Calculated properties

Compound; Symmetry; System; Method; Remark; Result
Cu5In; P-62m; (10-10) surface, 11.9 Å film; DFT (r2SCAN); doubtful; electronic DOS in a window of about ±0.2 eV centered on the Fermi energy 0.409 states/eV per atom
LuAgSn (10-10); P63mc, hexagonal; 8.0 Å film; hybrid DFT (HSE06); -; electronic DOS in a window of about ±0.2 eV centered on the Fermi energy 0.371 states/eV per atom
Zr3Ru2NiGa3; P-62m, hexagonal; -; DFT-PBEsol; -; "electronic DOS in a window of about ±0.2 eV centered on the Fermi energy 0.647 states/eV per atom; GH 71.29 GPa; Young's modulus (Voigt–Reuss–Hill average) 187.0 GPa; elastic stiffness c11 254.1 GPa; elastic stiffness c12 113.0 GPa; elastic stiffness c13 133.5 GPa"
BaLa2Zn3 (101); P4/mmm, tetragonal; 14.3 Å film; DFT (r2SCAN); -; electronic DOS in a window of about ±0.2 eV centered on the Fermi energy 0.939 states/eV per atom